First-principles data

HgCrCl2 in C2/m, No. 12 by r2SCAN+U+rVV10 shifted to the HSE06 gap => refractive index at 589 nm (perpendicular to the bc plane) 2.10, refractive index at 589 nm (along c) 2.36, refractive index at 589 nm (along b) 2.65
C26H22O10 in P-1 by r2SCAN+rVV10 shifted to the HSE06 gap => refractive index at 589 nm (at 53° from b) 1.66, refractive index at 589 nm (at 40° from c) 1.77, refractive index at 589 nm (at 37° from b) 1.89
Bi3O4F in C2/c, No. 15 by r2SCAN shifted to the HSE06 gap => refractive index at 589 nm (along b) 2.22, refractive index at 589 nm (at 15° from a) 2.25, refractive index at 589 nm (at 25° from c) 2.30
PbCuP2O7 in P21/c, No. 14 by r2SCAN shifted to the HSE06 gap => refractive index at 589 nm (at 34° from a) 1.77, refractive index at 589 nm (along b) 1.81, refractive index at 589 nm (at 11° from c) 1.83
ordered Hg0.5Cd0.5At2 in P-4m2, No. 115 by r2SCAN shifted to the HSE06 gap+SOC => refractive index at 589 nm (across c) 2.98, refractive index at 589 nm (along c) 3.05
Ba3La2Ti2Nb2O15 in P-3m1, No. 164 by r2SCAN shifted to the HSE06 gap => refractive index at 589 nm (across c) 2.29, refractive index at 589 nm (along c) 2.20
Zn2PN3 in Cmc21, No. 36 by r2SCAN shifted to the HSE06 gap => refractive index at 589 nm (along a) 2.18, refractive index at 589 nm (along b) 2.18, refractive index at 589 nm (along c) 2.19
CsGdHgS3 in Cmcm, No. 63 by r2SCAN+rVV10 shifted to the HSE06 gap => refractive index at 589 nm (along a) 2.41, refractive index at 589 nm (along b) 2.30, refractive index at 589 nm (along c) 2.53
Na2USb2S6 in C2/m by r2SCAN+rVV10 shifted to the HSE06 gap => refractive index at 589 nm (perpendicular to the ab plane) 2.49, refractive index at 589 nm (at 9° from b) 2.91, refractive index at 589 nm (at 9° from a) 3.00
Rb2CoS2 in Ibam, No. 72 by r2SCAN+rVV10 shifted to the HSE06 gap => refractive index at 589 nm (along a) 1.90, refractive index at 589 nm (along b) 1.90, refractive index at 589 nm (along c) 2.08
Zr2Ni2AlSb in I-42d, No. 122 by r2SCAN shifted to the HSE06 gap => refractive index at 589 nm (across c) 4.56, refractive index at 589 nm (along c) 4.97
Na3Y2MnO6 in C2/m, No. 12 by r2SCAN+U shifted to the HSE06 gap => refractive index at 589 nm (at 31° from c) 1.82, refractive index at 589 nm (along b) 1.91, refractive index at 589 nm (at 13° from a) 1.99